compound  space group  system  method  remark  result
AcCN2F  P2_1/m, monoclinic  Sb at the C position, 1/6 substitution  DFT-PBEsol  -  total spin magnetic moment of the cell 1 μ_B; largest atomic spin magnetic moment 0.283 μ_B
Ta2CoAl3  P6_3/mmc, hexagonal  (10-10) surface, d_slab = 13.2 Å  DFT-PBEsol  -  WF 4.11 eV
Ca2Pd3Si  R-3m, rhombohedral  Ge at the Si position, 1/4 substitution  DFT-r2SCAN  -  electronic DOS in a window of about ±0.4 eV centered on the Fermi energy 0.343 states/eV per atom
NbMo  P4/nmm, tetragonal  (100) surface, d_slab = 6.8 Å  WC  -  WF 4.64 eV
VW5Mo6  Immm, orthorhombic  (001) surface, d_slab = 19.9 Å  BLYP  doubtful  electronic DOS in a window of about ±0.2 eV centered on the Fermi energy 0.638 states/eV per atom
UCuGa  P63/mmc  -  DFT (LDA)  doubtful: it includes the strain energy of another functional's geometry  formation enthalpy -0.01 eV atom⁻¹
RhCo4  I4/mmm, tetragonal  (101) surface, d_slab = 10.1 Å  DFT-PBEsol  -  γ_surf 2.74 J/m^2
La2Pt2In  P4/mbm  Pb substituting for In, 1 in 6  AM05  -  electronic DOS in a window of about ±0.4 eV centered on the Fermi energy 0.624 states/eV per atom